First-principles data

| Formula | Space group | Method | Remark | Magnetic moment per atom [μB per atom] |
|---|---|---|---|---|
| Pd3Pt3SnSi2 | P-6, hexagonal | r2SCAN meta-GGA | - | 0.0 |
| PdW18S35 | P3m1, trigonal | vdW-DF3-opt2 | - | 0.0 |
| KNa2Cu2AgP2 | P-3m1, trigonal | r2SCAN meta-GGA | - | 0.0 |
| LiGaZrSn2Ta2O13 | P21, monoclinic | HSE06 hybrid DFT | - | 0.0 |
| Hf3HgB5H | P-3m1 | r2SCAN meta-GGA | - | 0.0 |
| Sc2Hf3B2C4 | P63/mmc | r2SCAN meta-GGA | - | 0.0 |
| ZnHf2N3 | R3m | r2SCAN meta-GGA | - | 0.0 |
| BaLaScOsSiO3 | Pbcm, orthorhombic | r2SCAN meta-GGA | - | 0.0 |
| Ti8Ru13Ge7 | P-1 | r2SCAN meta-GGA | - | 0.0 |
| Heusler Ir2MnAl | - | r2SCAN meta-GGA | - | 0.0 |
| CuV2O6 | Pbam, orthorhombic | HSE06 hybrid DFT | the magnetic order is undecided | 0.1 |
| MgIn2S4 | Pnma, orthorhombic | r2SCAN meta-GGA | - | 0.0 |
| La2Zn3Cl12 | C2/c | r2SCAN+rVV10 | - | 0.0 |
| Co4GaGeAs2 | Pm, monoclinic | r2SCAN+rVV10 | - | 0.0 |
| Na2Si6O13 | C2/c, monoclinic | r2SCAN meta-GGA | - | 0.0 |
| CsThIr4Ge4 | P4/nmm | r2SCAN meta-GGA | - | 0.0 |
| AgMg3PdVO4(PO4)2 | C2/c | r2SCAN+rVV10 | - | 0.0 |
| Ba6SrNi2W3O18 | P-3m1 | r2SCAN meta-GGA | - | 0.0 |
| Cs3KCo2W2N7 | Cmcm, orthorhombic | r2SCAN meta-GGA | the magnetic order is undecided | 0.0 |
| CaSi2S5 | C2/m, monoclinic | r2SCAN meta-GGA | - | 0.0 |
| CdIn2Te4 | P-42m, tetragonal | r2SCAN+rVV10 | - | 0.0 |
| Hf3Cd2B4 | P-3m1, trigonal | r2SCAN meta-GGA | - | 0.0 |
| Ba2Sr6AlV3O16 | P-1, triclinic | r2SCAN+U | the magnetic order is undecided | 0.1 |
| Zr2RhPt7 | Cmmm, orthorhombic | r2SCAN meta-GGA | - | 0.0 |
| LiAlSiTe2Se2 | C2, monoclinic | r2SCAN+rVV10 | - | 0.0 |
| LiMgCdAlO4 | Pc, monoclinic | r2SCAN meta-GGA | - | 0.0 |
| Sr8AlV3O16 | C2/m, monoclinic | r2SCAN+U | the magnetic order is undecided | 0.1 |
| K2Ba3Hf2O5ClF5 | P4mm, tetragonal | r2SCAN+rVV10 | - | 0.0 |
| CsNb2O4 | P4/mmm | r2SCAN meta-GGA | - | 0.0 |
| La4IrCu2Si3HCl | P3m1 | GGA-PBEsol | the magnetic order is undecided | 0.0 |
| Sr7CrTa4V4O24 | P222, orthorhombic | r2SCAN+U | - | 0.0 |
| Ti3Ta22Hg5 | P4 | r2SCAN meta-GGA | - | 0.0 |